formula  symmetry  functional  formation energy per atom [eV/atom]
Rh$_{3}$PtGe$_{4}$  Pm  r2SCAN meta-GGA  -0.6
ScAuZn  P-6m2  r2SCAN meta-GGA  -0.6